Simulation summary

r2SCAN+rVV10 run on Na4Br3Cl in Pm-3m finished: formation energy from the elements = -1.9 eV atom⁻¹
r2SCAN run on Ga4CuTi5 in P4/mmm finished: magnetic moment per atom = 0.0 μB/atom
r2SCAN+rVV10 run on Tl2Nb3Br9 in C2/m finished: conduction-band effective mass at 11° from [101] = 6.6 mₑ, conduction-band effective mass at 4° from [10−1] = 12 mₑ, electron effective mass along b = 12 mₑ
HSE06 run on K4GeO3N2H4 in P21/c finished: calculated smallest direct gap = 4.03 eV, calculated band-gap energy (incl. SOC) = 4.03 eV
r2SCAN run on Au3Ge in Pmm2 finished: Vzz at the Ge nucleus = 1.13 ×10²¹ V/m², EFG asymmetry parameter η at the Ge site = 0.86, abs(CQ) for Ge = 5.34 MHz, highest-frequency Ge NQR line = 0.835 MHz
r2SCAN+rVV10 run on La3SiN in P4/mbm finished: lightness (L*) = 72, CIELAB a* (+ red, − green) = -3, CIELAB yellow-blue coordinate b* = -1, metric chroma C*ab = 3
r2SCAN run on MoIn6O12 in R-3 finished: In 5s electron count per atom (filled states) = 0.5, indium 5s band centre (filled states only, valence band top at zero) = -4.60 eV, In 5p electron count per atom (filled states) = 0.7, indium 5p band centre (filled states only, valence band top at zero) = -2.89 eV, Mo 4d electron count per atom (filled states) = 3.3, molybdenum 4d band centre (filled states only, valence band top at zero) = -3.95 eV
r2SCAN run on Cu10MgSr in Pmmm finished: R(450 nm) = 58 %, R(550 nm) = 64 %, R(633 nm) = 72 %, R(650 nm) = 73 %
r2SCAN run on Na2Cu2TiSe4 in C2/m finished: magnetisation μ0M = 0.008 T, spin polarisation P(EF) = 26 %
r2SCAN+rVV10 run on SBr3AsF6 in P21/c finished: mean atomic volume = 19 Å3/atom
r2SCAN run on Ca5Sr6Ba in Immm finished: crystal density = 2.32 g cm⁻³
r2SCAN+U run on NbMnSr2O6 in I4/m finished: Vzz at the Sr nucleus = -2.45 ×10²¹ V/m², EFG asymmetry parameter η at the Sr site = 0.00, abs(CQ) for Sr = 18.1 MHz, highest-frequency Sr NQR line = 3.02 MHz, Vzz at the Mn nucleus = -3.41 ×10²¹ V/m², EFG asymmetry parameter η at the Mn site = 0.01
r2SCAN+U run on TlPbCeBr6 in P-31c finished: on-site magnetic moment m_Ce = 1.01 Bohr magnetons
r2SCAN+rVV10 run on Sn3GeS4 in Pm finished: 11 component of the elastic stiffness tensor in Voigt notation = 37.9 GPa, 12 component of the elastic stiffness tensor in Voigt notation = 34.8 GPa, 13 component of the elastic stiffness tensor in Voigt notation = 16.5 GPa, 22 component of the elastic stiffness tensor in Voigt notation = 87.0 GPa, 23 component of the elastic stiffness tensor in Voigt notation = 16.2 GPa, 33 component of the elastic stiffness tensor in Voigt notation = 52.1 GPa
r2SCAN run on Sn3GaTi12 in Pmmm finished: magnetic moment per atom = 0.2 μB/atom
r2SCAN+rVV10 run on C13H16O2 in P-1 finished: E above hull = 210 meV atom⁻¹, crystal binding energy relative to isolated atoms = 4.74 eV atom⁻¹, crystal density = 1.38 g cm⁻³
r2SCAN run on ScCu2Au8 in C2/m finished: lightness (L*) = 81, CIELAB a* (+ red, − green) = 3, CIELAB yellow-blue coordinate b* = 3, metric chroma C*ab = 4
r2SCAN run on Sc5TiZn6 in Cmmm finished: Sc 3d partial density of states at the Fermi level per eV per Sc atom = 1.02, Ti 3d partial density of states at the Fermi level per eV per Ti atom = 0.88, Zn 3d partial density of states at the Fermi level per eV per Zn atom = 0.016
r2SCAN+rVV10 run on C11H13N5NiOS4 in P21 finished: mean atomic volume = 11 Å3/atom
r2SCAN run on Ca2AuGa3Al4 in P-4m2 finished: Al 3p electron count per atom (filled states) = 2.3, centroid of the occupied Al 3p PDOS (EF = 0) = -3.65 eV
r2SCAN run on Al3PdIr2Zr2Hf in Amm2 finished: interband part of Im ε(ω) at a photon energy of 0.5 eV = 49, interband part of Im ε(ω) at a photon energy of 0.75 eV = 21, interband part of Im ε(ω) at a photon energy of 1 eV = 22, interband part of Im ε(ω) at a photon energy of 1.25 eV = 27, interband part of Im ε(ω) at a photon energy of 1.5 eV = 27, interband part of Im ε(ω) at a photon energy of 2 eV = 26
r2SCAN run on Ga3Rh7 in C2/m finished: interband part of Im ε(ω) at a photon energy of 0.5 eV = 110, interband part of Im ε(ω) at a photon energy of 0.75 eV = 79, interband part of Im ε(ω) at a photon energy of 1 eV = 62, interband part of Im ε(ω) at a photon energy of 1.25 eV = 46, interband part of Im ε(ω) at a photon energy of 1.5 eV = 39, interband part of Im ε(ω) at a photon energy of 2 eV = 30
r2SCAN + spin-orbit coupling run on RbTlPbF6 in P312 finished: SOC-induced valence-band spin splitting = 10 meV, magnitude of the conduction-band spin splitting = 86 meV
r2SCAN run on Nb6SnTe in Pm-3 finished: formation energy from the elements = -0.3 eV atom⁻¹